Calculated properties

PBEsol at r2SCAN's lattice gives N on B's site in BN (F-43m) (charge +1, C3v symmetry) a ⟨d(N–N)⟩ over 3 N neighbors of the defect N of 1.460 Å.